aqueous [Ru(C2H8N2)(H2O)4]³⁺, octahedral, doublet, ligand bound by 2 amine N; ligand, in any protonation state: ethylenediamine by B3LYP-D4/C-PCM with no outer waters → bond length from Ru to the ligand's amine N 2.072 Å, shortest bond length from Ru to water 2.029 Å, longest bond length from Ru to water 2.127 Å
polar orthorhombic (Pca2_1) HfO2, W on 6.25% of cation sites, compensating cation vacancies on 3.12% of cation sites, unstressed, one Hf29W2O64 special quasi-random structure, single-domain, long axis labelled 1, positive 3 along the polarization relative to the fluorite parent phase by r2SCAN meta-GGA (remark: not checked against measurements) → piezoelectric constant e33 -1.87 C/m², piezoelectric constant e31 -3.24 C/m², piezoelectric constant e32 -2.11 C/m², piezoelectric constant e15 -0.46 C/m², piezoelectric constant e24 0.41 C/m²
CaF2 (111) surface, reaction Ca(NH3)* + 2 F* → Ca vacancy + CaF2(NH3)(g) at a top Ca atom (originally bonded to 7 F), cell area 1.52 nm² by rev-vdW-DF2//r²SCAN+rVV10 (remark: not checked against measurements) → desorption energy of the etch product 5.59 eV
fluorinated α-Al2O3(0001), with 15.3 F per nm², reaction AlH* + F* + H2(g) → AlH2* + HF(g) at a top Al atom (originally bonded to 3 O and 3 F), 1.37 nm² cell by rev-vdW-DF2//r²SCAN+rVV10 (remark: not checked against measurements) → reaction energy of the ligand's uptake 2.00 eV
B-tantala, point defect Al_Ta by HSE06 hybrid DFT → distance from the Al atom to its nearest neighbour, O (charge 0) 1.79 Å, displacement of the Al atom from the lattice site (charge 0) 0.19 Å, distance from the Al atom to its nearest neighbour, O (charge -1) 1.87 Å, displacement of the Al atom from the lattice site (charge -1) 0.19 Å, distance from the Al atom to its nearest neighbour, O (charge -2) 1.83 Å, displacement of the Al atom from the lattice site (charge -2) 0.10 Å
monoclinic ZrO2 (P21/c), Te on O's site, on the O site with 4 Zr neighbours at a mean 2.21 Å, net spin 0 μB at charge +6 and 1 μB at charge +5 by HISS (remark: it has rearranged away from the named sites; one charge is never the lowest (negative U); an unsure charge correction; this method missed its lab check) → transition level above valence band (+6/+5) 2.23 eV, transition level below conduction band (+6/+5) 3.90 eV
C adatom on Ta(110) by DFT (PBEsol) (remark: the same calculation in r2SCAN+rVV10 missed its lab check on barriers; the saddle lies beneath the surface) → hopping diffusion barrier in the easiest direction 1.663 eV
InGaZnO4 in the amorphous phase, In atom (bonded to 6 O; 3.71 Å from the defect) at an O vacancy holding one H (charge +1; as H on metal; the missing O was bonded to 3 In and 1 Zn; nearest metals Zn at 2.1 Å, In at 2.1 Å, In at 2.6 Å, In at 2.8 Å and Ga at 3.0 Å) by LAK on r²SCAN geometries (remark: such values missed their lab check, which had only other elements; a learned potential made the glass; the structure isn't a minimum in HSE06) → quadrupole coupling C_Q of ¹¹⁵In 248 MHz
otherwise Cl-terminated Ge(001)-(2×1), reaction BH3(g) → BH2* + H* (dissociative adsorption) at the two atoms of one dimer (bare Ge and bare Ge), surface supercell of 2.56 nm² by RPBE//r²SCAN+rVV10 (remark: r2SCAN+rVV10 missed its lab check on barriers) → activation barrier (from the adsorbed state) 0.18 eV, transition-state energy (relative to the separated reactants) -0.60 eV
Ni(dmap)2 adsorbed on Ni-terminated δ-Ni2Si(100) (axes b < a < c), dmap: 1-dimethylamino-2-propoxide by optB88-vdW//rev-vdW-DF2 (remark: the same calculation in rev-vdW-DF2 missed its lab check on binding energies) → harmonic free energy of adsorption at 10 Pa (200 °C) -1.34 eV, harmonic free energy of adsorption at 10 Pa (300 °C) -1.04 eV, harmonic free energy of adsorption at 10 Pa (400 °C) -0.74 eV
a-SiO2 with a surface OH coverage of 4.1 per nm², tricarbonyl(cycloheptatriene)molybdenum adsorbed on a full inhibitor layer of bis(dimethylamino)dimethylsilane (bound by SiMe2(NMe2)2 + H* → SiC4H12N* + C2H7N; 2.1 per nm²), less one molecule per cell,, at a gas pressure of 10 Pa, in a 1.45 nm² simulation cell by transition-state theory on ωB97M-V//r²SCAN+rVV10 (remark: not checked against measurements; one patch of a glass that a learned potential made; the reference layer relaxed to a lower form; the slab has a lower form; with estimated vibrations) → log10 of the equilibrium fractional coverage by the intact molecule, ignoring reactions (250 °C) -6.3
bare Ir(111), Si atom (bonded to O and 3 C) of intact adsorbed SiMe3(OMe), coverage 0.98 per nm² by r²SCAN+rVV10 → bond length Si-O 1.70 Å, shortest bond length Si-C 1.86 Å, longest bond length Si-C 1.87 Å, height above the adsorbate-free surface's top heavy atom 3.6 Å
dissociative attachment process e + TeO2 → O + TeO⁻ in the gas phase by CCSD(T)//ωB97X-D3(BJ) (remark: not checked against measurements) → thermochemical threshold energy at 0 K 2.22 eV
wurtzite GaN containing 25 at.% indium relative to total cations, unstressed, disorder represented by a single Ga36In12N48 quasirandom cell by DFT-LDA (remark: not checked against measurements) → static permittivity perpendicular to c (at fixed strain) 10.64, static permittivity along c (at fixed strain) 11.78
sinoite (disilicon dinitride oxide), V_O–V_O complex, charge +1, spin 1/2, about Cs symmetry, nucleus: Si with 1 O at 1.63 Å and 3 N at 1.72 to 1.75 Å, 2.99 Å from the atom with the most spin, mean of 2 alike by r²SCAN on HSE06 geometries (remark: this charge is never the stable one) → net spin on the atom (in its Voronoi cell) 0.005 electrons
(111)/(110) interphase boundary between fcc copper and Os2Al3-structure Ru2Al3, stacking from bottom to top, 12:2 coincidence cell, strain ≤ 2.6%, close-packed rows rotated by 11° from one crystal to the next by r²SCAN + Landauer transport (remark: this method missed its lab check on sharp joins of pure metals; an idealized interface) → specific resistance 1.68 fΩ m², mean electron reflection probability (incident from the lower Cu) 71.3 %, mean electron reflection probability (incident from the upper Ru2Al3) 36.3 %, Landauer conductance per area 0.3208 ×10¹⁵ S/m²
reaction Ni(CH2CHCH2)2(g) → Ni(s) + 3 C2H2(g) + 2 H2(g) by optB88-vdW//rev-vdW-DF2 (remark: this method missed its lab check, putting depositions too far uphill) → electronic reaction energy 6.02 eV, reaction free energy with each gas at 1 bar (200 °C) 2.68 eV, reaction free energy with each gas at 1 bar (300 °C) 2.11 eV, reaction free energy with each gas at 1 bar (400 °C) 1.53 eV
the second intermediate in the aqueous cleavage of the Si-O bond of SiF2-O in the ring SiF2O(SiH2O)3 (a cluster model of SiO2) by acid hydrolysis with H3O⁺, 3 further explicit waters, etchant at 1 mol/L, associative path; at this point: adduct by ωB97M-V/SMD//B3LYP-D4 → Si-O Wiberg bond order (bond to the leaving group) 0.69, intrinsic atomic orbital charge on the central Si 1.96 e, intrinsic atomic orbital charge on the leaving O -1.01 e
amorphous phase of In-Ga-Zn-O with 2:1:3 cation stoichiometry, In atom (neighbours O at 2.04, 2.06, 2.07 and 2.08 Å; nearest metal In at 3.31 Å; 2.78 Å from the defect) at an O vacancy (charge +1; the missing O was bonded to 2 In, 1 Ga and 1 Zn; nearest metals In at 1.9 Å, Zn at 2.2 Å, Ga at 2.3 Å, In at 2.8 Å and Zn at 3.7 Å) by r2SCAN meta-GGA (remark: a learned potential made the glass; this form is never the stable one in HSE06) → net s spin on the atom (in its PAW sphere) 0.002 electrons, net p spin on the atom (in its PAW sphere) 0.000 electrons, net d spin on the atom (in its PAW sphere) 0.002 electrons
clean (111) surface of Rh, reaction AlMe3 → AlMe2* + Me* (dissociative adsorption), surface supercell of 0.99 nm² by r²SCAN+rVV10 (remark: not checked against measurements; r2SCAN+rVV10's magnetism here may be an artefact) → adsorption energy before reaction (negative if bound) -2.60 eV, reaction energy (from the separated reactants to the product) -2.62 eV
Hf0.5Zr0.5O2 (Pca2₁) doped with Ge at 18.8% of the cation sublattice, zero stress, single Hf13Zr13Ge6O64 SQS, homogeneous polarization switching via Pbcm, O ions crossing the cation planes by r²SCAN+rVV10 (remark: the polar phase is strongly distorted) → mean travel of the anions relative to the cations 0.984 Å, effective charge of an anion over its travel -2.03 e
gas-phase dissociative electron attachment e⁻ + Si(vinyl) → Si + C2H3⁻ by CCSD(T)//ωB97X-D3(BJ) (remark: not checked against measurements) → thermochemical threshold energy at 0 K 2.74 eV
NCHO* + O* -> NCO* + OH* on Cu (111) by optB88-vdW//rev-vdW-DF2 (remark: the same calculation in rev-vdW-DF2 missed its lab check) → activation barrier from the separately adsorbed reactants 1.21 eV
amorphous oxide of In and Ga in the atomic ratio 2:1, O atom (bonded to 2 In and 2 Ga at 1.94 to 2.23 Å), defect-free, melt-quenched sample 2 by LAK on r²SCAN geometries (remark: such values missed their lab check; a learned potential made the glass; the sign means little, as η is near 1) → quadrupole coupling C_Q of ¹⁷O 1.03 MHz